- the aqueous equilibrium [WO2Cl(OH)(H2O)2] + Cl⁻ + H⁺ ⇌ [WO2Cl2(H2O)2] + H2O: PBE0-D3(BJ)/SMD//B3LYP-D4 with no outer waters and a literature proton hydration energy (remark: not checked against measurements, and ωB97M-V/SMD's mean absolute error on binding constants is 8.1 log units) log Keq at 25 °C 4.1
- TiN(111) with 1 ML NH on the next N sites and adsorbed OH, molecular adsorption, coverage 1.08 nm⁻²: RPA@PBEsol//r2SCAN+rVV10 (remark: not checked against measurements; an idealized termination; a bond of the surface opens) adsorption energy (negative if bound) -2.44 eV
- gas-phase reaction HfBr3 → HfBr2 + Br: ωB97M-V//PBE0-D3(BJ) (remark: not checked against measurements; spin-contaminated) reaction enthalpy at 298 K 412.7 kJ/mol
- C2H2 adsorbed on the Al/Ir-terminated IrAl(110) surface: detailed balance with unit sticking on RPBE//rev-vdW-DF2 (remark: the same calculation in rev-vdW-DF2 missed its lab check on binding energies) log10 of the thermal desorption rate constant k_des in s⁻¹ at 200 °C -4.2, log10 of the thermal desorption rate constant k_des in s⁻¹ at 300 °C -0.5, log10 of the thermal desorption rate constant k_des in s⁻¹ at 400 °C 2.1
- amorphous SiO2 with 4.1 OH/nm², reaction O-H* + HfCl4 → O-HfCl3* + HCl at a full inhibitor layer of 1,3-diisopropylimidazol-2-ylidene (bound by IiPr + H* → C9H17N2*; 0.7 per nm²), cell footprint 1.45 nm²: HSE06-D3(BJ)//r2SCAN+rVV10 (remark: not checked against measurements; one patch of a glass that a learned potential made; the slab has a lower form) ΔETS (vs. separated reactants) -1.30 eV, activation energy Ea referenced to the adsorbed state 1.22 eV, inhibitor-induced shift in transition-state energy (inhibited minus uninhibited surface, each at its best site) -0.57 eV, ΔE, separated reactants → adsorbed products -2.31 eV, net reaction energy with reactants and products at infinite separation -1.91 eV
- 4H-SiC:B (P63mc, 1.56% of C sites, [B] = 7.6×10²⁰ cm⁻³), neutral impurity under periodic boundary conditions, cubic-like (k) site surrounded by 4 Si, site-symmetry group 3m, cell held at the undoped r2SCAN lattice, without spin-orbit coupling: TASK on r2SCAN geometries (remark: not checked against measurements) computed host bandgap before doping 2.955 eV
- monoclinic ZrO2, space group P21/c, with La on 12.5% and Ta on 12.5% of cation sites, relaxed lattice parameters and positions (zero stress), one Zr24La4Ta4O64 SQS, no configurational averaging: r2SCAN+rVV10 effective coordination number of lanthanum 6.6, average bond length of La 2.358 Å, effective coordination number of zirconium 6.6, average bond length of Zr 2.149 Å, effective coordination number of tantalum 6.4, average bond length of Ta 2.045 Å
- hexagonal zirconium (Zr) [P6_3/mmc, #194], dissolved Cu: RPBE on r2SCAN geometries (remark: the same calculation in r2SCAN missed its lab check on differences between solutes) activation energy for vacancy-mediated diffusion at equilibrium, referenced to the most stable site 2.73 eV
- substitutional Ta on the W site in freestanding 2H-WTe2 monolayer: dielectric-dependent range-separated hybrid r2SCAN (remark: such values missed their lab check) (0/−) CTL above the VBM 0.67 eV, (0/−) CTL below the CBM 1.23 eV, defect level ε(0/-1) with respect to the vacuum level -4.53 eV
- otherwise H-terminated 4H-SiC(0001) with bilayer steps, reaction SiH3* → SiH2* + H* (decomposition of an adsorbed fragment; the group's H moves to a surface C atom that is two bonds from its site) at two neighbouring atoms of a step's edge (C-SiH3 and bare C), cell cross-section 2.62 nm² parallel to the surface: ωB97M-V//r2SCAN+rVV10 with a CCSD(T) cluster correction (remark: r2SCAN+rVV10 missed its lab check on barriers) activation barrier 0.83 eV, Ea,rev 1.61 eV
- MoO2Cl2 on a Si(100)-(2×1) slab whose dimer atoms each carry one Cl, molecular adsorption, coverage 0.85 nm⁻²: rev-vdW-DF2//r2SCAN+rVV10 (remark: not checked against measurements; at best metastable, as a reacted form is lower in r2SCAN+rVV10) adsorption energy (negative if bound) -0.26 eV
- InGaZnO4 quenched into the amorphous state at 3 K ps⁻¹, O atom (neighbours Zn at 1.87 Å (which has 3 O), In at 2.15 Å (5 O), In at 2.16 Å (4 O), Zn at 2.40 Å (5 O); 3.57 Å from the defect) at an O vacancy (charge +1; the missing O was bonded to 1 In, 1 Ga and 1 Zn; nearest metals In at 2.0 Å, Zn at 2.0 Å, Ga at 2.6 Å, Ga at 3.2 Å and In at 3.8 Å): DFT-r2SCAN (remark: a learned potential made the glass; it may ionize in a larger cell; this form is never the stable one in HSE06) integrated s spin density within the atom's PAW sphere 0.005 electrons, p-electron spin moment of the atom within its PAW sphere 0.024 electrons